DFT results

r2SCAN run on NaBaCdSb (space group P4_2/mmc, #131) finished: density = 5.031 g/cm³, mean distance to the nearest neighbour = 3.496 Å
PBEsol run on NaAuSe (space group Cmme, #67) finished: density = 6.418 g/cm³, mean distance to the nearest neighbour = 2.607 Å, lattice constant a = 7.291 Å, lattice constant b = 8.856 Å, lattice constant c = 4.791 Å
HSE06 run on Li2HgSiSe4 (space group Aem2, #39) finished: density = 4.746 g/cm³, mean distance to the nearest neighbour = 2.383 Å, lattice constant a = 8.383 Å, lattice constant b = 8.413 Å, lattice constant c = 11.08 Å
r2SCAN run on CoPd3Fe3 (space group R3m, #160) finished: density = 9.677 g/cm³, mean distance to the nearest neighbour = 2.550 Å, lattice constant a = 2.716 Å, lattice constant c = 43.97 Å, mean distance from the Fe site to its 12 nearest neighbours = 2.647 Å
r2SCAN run on V2Pt3 (space group Cmcm, #63) finished: density = 15.96 g/cm³, mean distance to the nearest neighbour = 2.644 Å, lattice constant a = 13.65 Å, lattice constant b = 4.762 Å, lattice constant c = 4.401 Å, mean distance from the Pt site to its 12 nearest neighbours = 2.728 Å
r2SCAN run on VNi2Si (space group P2_1/m, #11) finished: density = 7.125 g/cm³, mean distance to the nearest neighbour = 2.340 Å, lattice constant a = 4.905 Å, lattice constant b = 3.726 Å, lattice constant c = 5.195 Å, β of the conventional cell = 105.4 °
r2SCAN run on CoPt2 (space group I4_1/amd, #141), ferromagnetic (110) planes stacked antiferromagnetically finished: density = 17.51 g/cm³, mean distance to the nearest neighbour = 2.679 Å
r2SCAN run on ZrCo3Ge4 (space group Pm) finished: density = 7.979 g/cm³, mean distance to the nearest neighbour = 2.377 Å, lattice constant a = 5.346 Å, lattice constant b = 3.702 Å, lattice constant c = 6.000 Å, β of the conventional cell = 101.7 °
r2SCAN+D3(BJ) run on C7H7NO2Te4 (space group P2_1/c, #14) finished: density = 3.534 g/cm³, mean distance to the nearest neighbour = 1.323 Å, lattice constant a = 6.807 Å, lattice constant b = 4.248 Å, lattice constant c = 42.09 Å, β of the conventional cell = 90.79 °
r2SCAN run on Al2Ni (space group I4/mcm) finished: density = 4.601 g/cm³, mean distance to the nearest neighbour = 2.452 Å, lattice constant a = 5.792 Å, lattice constant c = 4.847 Å, mean distance from the Ni site to its 10 nearest neighbours = 2.457 Å
r2SCAN run on Ag5Sn2 (space group P-1, #2) finished: density = 9.486 g/cm³, mean distance to the nearest neighbour = 2.902 Å, lattice constant a = 5.126 Å, lattice constant b = 5.159 Å, lattice constant c = 5.426 Å, mean distance from the Sn site to its 12 nearest neighbours = 3.038 Å
r2SCAN run on Y3Pd4As4 (space group Immm) finished: density = 7.699 g/cm³, mean distance to the nearest neighbour = 2.607 Å, lattice constant a = 3.993 Å, lattice constant b = 4.245 Å, lattice constant c = 25.25 Å, mean distance from the Pd site to its first shell of neighbours = 2.500 Å
r2SCAN run on ZnN (space group F-43m, #216) finished: density = 5.656 g/cm³, mean distance to the nearest neighbour = 1.963 Å, lattice constant a = 4.534 Å, mean distance from the Zn site to its 4 nearest neighbours = 1.963 Å
PBEsol run on CrCu3 (space group Pmmn) (remark: not the ground state) finished: density = 8.383 g/cm³, mean distance to the nearest neighbour = 2.529 Å, lattice constant a = 4.218 Å, lattice constant b = 5.134 Å, lattice constant c = 4.439 Å, mean distance from the Cu site to its 12 nearest neighbours = 2.570 Å
PBEsol run on hexagonal NiSe (space group P6_3/mmc, #194) finished: density = 7.750 g/cm³, mean distance to the nearest neighbour = 2.465 Å, lattice constant a = 3.651 Å, lattice constant c = 5.109 Å, mean distance from the Ni site to its 6 nearest neighbours = 2.465 Å; vs experiment: density 7.2 g/cm³ (hexagonal, 298 K), a = 3.65, c = 5.34 Å (sederholmite (β), Ni rich)
r2SCAN run on CoPtNi2Si4 (space group Amm2), Amm2 order with 50% unlike pairs finished: density = 8.355 g/cm³, mean distance to the nearest neighbour = 2.292 Å, lattice constant a = 5.166 Å, lattice constant b = 5.181 Å, lattice constant c = 14.37 Å